amorphous Ta2O5 with an areal OH density of 4.7 groups/nm², reaction O-Hf(C5H5)(NMe2)2* + H2O → O-Hf(C5H5)(NMe2)(OH)* + HNMe2 (co-reactant's ligand exchange; following O-H* + HfCp(NMe2)3 → O-Hf(C5H5)(NMe2)2* + HNMe2; the grafted Hf is bonded to one O of the surface), 1.27 nm² cell | r²SCAN+rVV10 (remark: this method missed its lab check on barriers; a higher saddle may lie on the way; a lower path may exist; one patch of a glass that a learned potential made; other bonds change too; the barrier may be largely the molecule's release from another site; the path ends above the lowest product, and the step's own rise may be far lower; the starting surface has a lower form) | overall activation energy, largest rise from any state to a later one, with desorption included: 1.34 eV
Si3H8* → SiH3SiH2SiH2* + H* on the Si-terminated CoSi2(111) surface with 6.3 CH2CHCH2/nm² preadsorbed, 1.12 nm² cell | RPBE//rev-vdW-DF2 (remark: not checked against measurements; the surface itself rearranges; the layer rearranges into a higher form than its reference, and a lower one may exist; an adsorbed state may be short-lived; the search may have missed a lower arrangement of the layer) | energy of reaction with all species adsorbed separately: 2.06 eV
SrTiO3 (strontium titanate) (Pm-3m), (110) facet, cubic perovskite structure, 16.6 Å slab, relaxed in the 1×1 cell, a cut that shares one atomic plane's atoms between the two sides, with O outermost on both sides, for the Ti atom 1.04 Å below the outermost atom | DFT (r2SCAN) (remark: in r2SCAN the structure is unstable, or nearly so, even before it's strained; may depend on the slab's thickness) | outward relaxation relative to the bulk-terminated position: 0.01 Å | displacement parallel to the surface from the ideal bulk site: 0.22 Å | Bader charge: 2.20 e | nearest Ti–O separation: 1.74 Å
a-InGaZnO (In:Ga:Zn = 2:1:3), O atom (bonded to 1 In, 1 Ga and 1 Zn; 2.92 Å from the defect) at an O vacancy holding one H (charge -1; as H on metal; the missing O was bonded to 2 In and 1 Ga; nearest metals Ga at 2.0 Å, In at 2.4 Å, In at 2.4 Å, Zn at 3.1 Å and Ga at 3.1 Å) | HSE06 on r²SCAN geometries (remark: such values missed their lab check; a learned potential made the glass; it may ionize in a larger cell; metals trap two of the electrons, and in HSE06 such forms are almost never as stable as charge +1; includes a lasting rearrangement of the glass) | ¹⁷O quadrupole coupling C_Q (eQV_zz/h): 5.75 MHz
luzonite Ga3AlAs4 (P-43m), interstitial W, an ordered alloy, with the pure elements as reservoirs | hybrid DFT (HSE06) (remark: a lower state may be missing; a hybrid suits this metal reservoir poorly; not checked against measurements) | defect formation energy with E_F halfway between the VBM and CBM: 4.72 eV | favoured charge state with the Fermi energy at the middle of the band gap: 1 e | formation energy in the +3 charge state with the Fermi level at the valence band maximum: 3.40 eV | formation energy in the +2 charge state with the Fermi level at the valence band maximum: 3.41 eV | formation energy in the +1 charge state with the Fermi level at the valence band maximum: 3.89 eV | formation energy in the 0 charge state with the Fermi level at the valence band maximum: 4.84 eV
HfZrO4 (HZO) (Pc), Ta_Hf defect, polar orthorhombic phase, Hf and Zr in alternate (001) planes, charge -1, spin 1, about C1 symmetry, nucleus: Zr with 7 O at 2.05 to 2.33 Å, 3.36 Å from the atom with the most spin | hybrid DFT (HSE06) (remark: hardly checked against measurements for such a metal; the isotropic part is numerically unsure by about 3 MHz; the isotropic part lacks core polarization) | isotropic ⁹¹Zr HFCC: 3.11 MHz
non-crystalline Ga-Zn oxide of metal composition Ga:Zn = 1:5, O atom (bonded to 1 Ga and 3 Zn; to 3 Zn without the defect; 2.57 Å from the defect) at an O vacancy with one H 2.8 Å away (charge -1; as H on metal; the missing O was bonded to 1 Ga and 2 Zn; the metals nearest to the vacant site are Zn at 1.5 Å, Ga at 1.6 Å, Zn at 1.9 Å, Zn at 3.2 Å and Zn at 3.5 Å) | DFT (r2SCAN) (remark: such values missed their lab check; a learned potential made the glass; metals trap two of the electrons, and in HSE06 such forms are almost never as stable as charge +1; the sign means little, as η is near 1) | ¹⁷O quadrupole coupling C_Q (eQV_zz/h): 2.35 MHz | EFG tensor asymmetry: 0.93
In-O bond breaking by Cl⁻(aq) in In2O3 modeled as an In(OH)2(H2O)-OIn(OH)2(H2O) cluster, 3 further explicit waters, etchant at 1 mol/L, a path on which the metal first binds the new group | PBE0-D3(BJ)/SMD//B3LYP-D4 (remark: this method missed its lab check; the metal has fewer neighbors than in many solids, so may react far more easily than its film; the metal may hold too few waters; ωB97M-V's barriers on metals are below measured ones; forms with a further bridge, which can be much lower, were left out) | ΔG‡ at 25 °C (maximum rise in G from the reactants or any prior minimum): 35.4 kJ/mol | log10(k_Eyring/s⁻¹) per bond at 25 °C with 1 mol/L etchant: 6.6
pristine Ag(111), ordered monolayer of the alcohol C4H10O (R-OH → RO* + ½ H2, R = butyl) | rev-vdW-DF2 (remark: this kind of calculation missed its lab check) | most stable coverage by energy per molecule (among 3.97, 4.63 and 5.56): 4.63 molecules/nm²
ZrAl3 (zirconium trialuminide) (I4/mmm), D023 structure, in tension along [110], other stresses relaxed | DFT (r2SCAN) | strain perpendicular to both the pulling direction and [001] at 1% axial extension: -0.1 % | strain perpendicular to both the pulling direction and [001] at 2.5% axial extension: -0.3 % | strain perpendicular to both the pulling direction and [001] at 5% axial extension: -0.5 % | strain perpendicular to both the pulling direction and [001] at 7.5% axial extension: -0.7 % | strain perpendicular to both the pulling direction and [001] at 10% axial extension: -0.9 % | strain perpendicular to both the pulling direction and [001] at 12.5% axial extension: -1.2 %
bare RuO2(110), ordered monolayer of the sulfonic acid C4H10O3S (R-SO3H → RSO3* + H*, R = butyl, H* on a surface anion), 3.4 molecules per nm², 2 per cell | optB88-vdW on rev-vdW-DF2 geometries (remark: not checked against measurements; r2SCAN+rVV10's magnetism here may be an artefact; noisy by about 0.05 eV) | substrate work function before coating: 5.76 eV
free-standing α-PbO2-type (Pbcn) SnO2(001) slab with 6 cation layers, indexed on a 4.7 × 5.7 × 5.2 Å cell, bare | r²SCAN+rVV10 (remark: this method missed its lab check) | Δd_1,2/d_bulk (cation layers counted from the surface, average of both surfaces): 0.4 % | Δd_2,3/d_bulk (cation layers counted from the surface, average of both surfaces): 1.8 % | Δd_3,4/d_bulk (cation layers counted from the surface, average of both surfaces): -0.6 %
GaN(10-10), with one F on each top Ga and one H on each top N, Mo atom (in Cl2MoO2; bonded to 2 O and 2 Cl, and to 2 F of the surface) of reacted MoO2Cl2 (turned into Cl2FMoO2 (with F from the slab, on F and Ga)), coverage 1.01 per nm² | PBEsol ΔSCF on r²SCAN+rVV10 geometries (remark: its lab check passed, but had no case like this; its calibration, in a metal, may not carry over; other products may be lower; less sure, as electrons probably drifted into a level that the hole pulls down; functionals disagree widely; less sure for a transition metal in a compound) | Mo 3d5/2 binding energy (referenced to the vacuum level of the adsorbate-free surface, calibrated to one measured line): 238.42 eV
N2 on CH2CHCH2-precovered Ru(0001) (2.9 CH2CHCH2/nm²), 1.02 nm² cell | optB88-vdW//rev-vdW-DF2 (remark: the same calculation in rev-vdW-DF2 missed its lab check on clean surfaces) | chemisorption or physisorption energy (negative if bound): -0.76 eV | shift in adsorption energy vs. the clean surface (positive if weaker): -0.03 eV
surface step Ni(C2H5)Cl* + H* ⟶ NiCl* + C2H6* on NiAl(100) terminated by Al | rev-vdW-DF2 (remark: this method puts whole depositions too far uphill) | energy of reaction with all species adsorbed separately: 0.47 eV
Zr-segregated Cu(001)/TiN(001) coincidence interface, one solute atom per 0.83 nm², matched at 13:9 surface cells, rotated by 33.7°, TiN strained by 1.5% and 1.5% | DFT (r2SCAN) (remark: not checked against measurements; an idealized interface, with no sites tried inside the TiN) | E_seg^FS, solute from a bulk substitutional site in Cu to the TiN fracture surface (negative = binding): 2.03 eV